DFT results

ωB97M-V//r²SCAN+rVV10 run on β-ZrF4(100) with one added ZrF4 unit, reaction ZrI3* + F* + SiI4(g) → ZrI4* + SiFI3(g) at the added Zr atom (originally bonded to 6 F), 1.54 nm² cell (remark: not checked against measurements) finished: reaction energy of ligand uptake = 0.32 eV
HSE06 hybrid DFT run on HfO2 [Pca21, no. 29], Ti(Hf)-Zr(Hf) complex, charge +1, spin 1/2, about C1 symmetry, nucleus: Hf with 7 O at 2.02 to 2.22 Å, 3.16 Å from the atom with the most spin (remark: hardly checked against measurements for such a metal; a lower, rearranged state exists; the electron may be partly the host's own; the isotropic part lacks core polarization) finished: smallest-magnitude principal value of the ¹⁷⁷Hf hyperfine tensor = -4.13 MHz, ¹⁷⁷Hf A-tensor eigenvalue of intermediate magnitude = -4.54 MHz, ¹⁷⁷Hf principal hyperfine coupling constant (largest in magnitude) = -4.79 MHz
rev-vdW-DF2 run on (2,4-dimethylpentadienyl)(ethylcyclopentadienyl)ruthenium adsorbed on bare Mo(110), undissociated, 0.89 molecules/nm² (remark: the same calculation in r2SCAN+rVV10 missed its lab check; partly dissociated, with a bond stretched by over 18%) finished: E_ads (negative for stable adsorption) = -3.71 eV
HSE06 hybrid DFT run on BN [F-43m], O on N's site next to a vacancy of B, charge -1, spin 1/2, about Cs symmetry, nucleus: O with 3 B at 1.52 Å, part of the defect, 2.82 Å from the atom with the most spin finished: ¹⁷O A_iso = 3.18 MHz, anisotropic part b of the ¹⁷O hyperfine interaction (A∥ = a_iso + 2b) = -0.51 MHz, nuclear quadrupole coupling constant of ¹⁷O = 8.53 MHz, asymmetry of the EFG tensor = 0.01, ∫(ρ↑ − ρ↓) dV over the atom's Voronoi cell = 0.001 electrons, p-orbital spin population in the atom's PAW sphere = 0.001 electrons
LAK on r²SCAN geometries run on amorphous In-Zn oxide (In:Zn = 2:1), O atom (bonded to 3 In and 1 Zn; to 3 In and 2 Zn without the defect; 3.79 Å from the defect) at interstitial H (charge +1; as a hydroxyl; nearest metals In at 2.5 Å, In at 2.6 Å, Zn at 2.7 Å, In at 2.8 Å and Zn at 2.9 Å) (remark: such values missed their lab check; a learned potential made the glass) finished: ¹⁷O quadrupole coupling constant (C_Q) = 1.77 MHz
RPBE on r²SCAN geometries run on an extra Zr atom in amorphous Ru37Ta37N26, relaxed from the largest voids, mean over sites (remark: not checked against measurements; a learned potential made the glass) finished: solution energy referenced to bulk Zr = -0.53 eV
r2SCAN meta-GGA run on Ta interstitial in a-W36Si14N50, relaxed from the largest voids, site-averaged (remark: a learned potential made the glass) finished: electrons lost by Ta at its resting site (Bader analysis) = 2.15 e, volume of the Bader basin of Ta at its resting site = 12.2 Å3, magnetic moment of Ta at its equilibrium site = 0 μB, nearest-neighbour distance from Ta at its equilibrium position = 2.00 Å
RPBE on r²SCAN geometries run on ZrN [Fm-3m, no. 225], diffusion of interstitial In (remark: not checked against measurements) finished: activation energy for migration in three dimensions = 2.57 eV, dissolution energy of In at the rate-limiting saddle point (reference: bulk indium) = 14.45 eV, E_int − E_min, with E_int for the true interstitial and E_min for the lowest-energy form, on a host site = 2.09 eV, migration barrier for purely interstitial diffusion, without occupying a host lattice site = 0.48 eV
r2SCAN meta-GGA run on CdSe [F-43m, no. 216], pure shear stress on the (111) plane in the [11-2] direction finished: true shear stress τ at γ = 42% = 1.96 GPa, true shear stress τ at γ = 45.5% = 2.01 GPa, true shear stress τ at γ = 47.2% = 1.99 GPa, true shear stress τ at γ = 49% = 1.92 GPa
DD-PBE0 on HSE06 geometries run on AlN, Pt(Al) defect, charge +1, spin 1, about C3v symmetry, nucleus: N with 3 Al at 1.94 Å and 1 Pt at 2.03 Å, 2.03 Å from the atom with the most spin finished: ¹⁴N isotropic hyperfine coupling constant = 0.51 MHz, dipolar hyperfine coupling T of ¹⁴N (A∥ = A_iso + 2T) = -1.06 MHz, ¹⁴N nuclear quadrupole coupling constant = 4.85 MHz, ∫(ρ↑ − ρ↓) dV over the atom's Voronoi cell = 0.032 electrons
r²SCAN+rVV10 run on tetragonal (P42/nmc) ZrO2 with N on 3.12% of the anion sites and Cl on 3.12% of the anion sites, stress-free, Zr32O60N2Cl2 cell (remark: not checked against measurements; the tetragonal cell is distorted, and is tetragonal only on average) finished: VRH bulk modulus = 174 GPa, Hill shear modulus, G_H = 43 GPa
r²SCAN+rVV10 run on initially bare hexagonal La2O3(0001), after adsorbing 3.3 HF per nm², 1.20 nm² cell (remark: a rebuilt layer, which a real surface needn't reach) finished: average Bader charge, before surface modification, on surface La atoms that receive 1 added F = 2.08 e, average Bader charge on surface La atoms with 1 added F, after surface modification = 2.12 e, average initial length of the La–O back bonds left unbroken by the modification, for surface La atoms that bond to 1 added F = 2.490 Å, avg. La-O back bond length, modified surface, intact bonds, surface La with 1 added F = 2.431 Å